Calculated properties

| crystal | case | theory | result |
|---|---|---|---|
| alpha-quartz SiO₂ | K interstitial complexed with a C atom occupying an O lattice site, charge -1, C1 symmetry, atom: the defect's C, with 3 Si as neighbours | r²SCAN | largest principal self-force constant with all other atoms frozen 47.1 eV/Å²; on-site IFC (intermediate axis, other atoms fixed) 39.1 eV/Å²; on-site IFC (softest axis, other atoms fixed) 7.01 eV/Å² |
| bixbyite Y₂O₃ | H interstitial, charge +1, C1 symmetry, atom: the defect's H, with 1 O and 3 Y as neighbours | r²SCAN | largest principal self-force constant with all other atoms frozen 37.3 eV/Å²; on-site IFC (intermediate axis, other atoms fixed) 3.68 eV/Å²; on-site IFC (softest axis, other atoms fixed) 2.48 eV/Å²; ΔZPE (H − D, harmonic approximation) 88 meV |